1. ThVN2 (Pnma): r²SCAN volume 13.1 Å³ per atom
2. Ba26YO26N (P-3m1): r²SCAN volume 21.1 Å³ per atom
3. BeB2C2 (Pmmn): r²SCAN volume 7.8 Å³ per atom
4. K2PbHgS4 (I-42m): r2SCAN+rVV10 volume 25.5 Å³ per atom
5. Ac3MgIr (R3m): GGA-PBEsol volume 32.3 Å³ per atom
6. YOsAl2 (Cmcm): r²SCAN volume 19.2 Å³ per atom
7. Ca3Cd2As4 (C2/m): r2SCAN+rVV10 volume 23.8 Å³ per atom
8. CuSb4I11Br8Cl24 (P-1): rev-vdW-DF2 volume 33.2 Å³ per atom
9. ZrAl4C4 (P-3m1): HSEsol volume 11.6 Å³ per atom
10. Mg6VMn3Fe5H30 (P1): r²SCAN volume 7.1 Å³ per atom
11. Fe2VAl (F-43m): r²SCAN volume 12.8 Å³ per atom
12. Pd3Cu2Au4Sn (R-3m): r2SCAN+rVV10 volume 15.7 Å³ per atom
13. Ca6MgCu22 (I4mm): r²SCAN volume 16.0 Å³ per atom
14. TiAg2Al5 (Pmma): r²SCAN volume 16.0 Å³ per atom
15. Li3Ag4Cd6In7S20 (I-4): r²SCAN volume 24.4 Å³ per atom
16. K7SrAl8O15N (P-1): r²SCAN volume 14.2 Å³ per atom
17. Cu2ZnSnSeS3 (P1): r²SCAN volume 20.6 Å³ per atom
18. TiBrCl (R3m): HSE06+D3 volume 23.6 Å³ per atom
19. Gd7AlNbV7O32 (Cm): HSE volume 13.4 Å³ per atom
20. Na2Nb6C3O6 (P63/mcm): r²SCAN volume 12.2 Å³ per atom
21. Rb2Mg7Mo12O32 (R-3m): r²SCAN volume 12.1 Å³ per atom
22. KWO3 (P63/mmc): r²SCAN volume 13.0 Å³ per atom
23. Al2SbO5F (Pnma): r²SCAN volume 9.9 Å³ per atom
24. RuTaO4 (C2/m), no spin: r²SCAN volume 11.2 Å³ per atom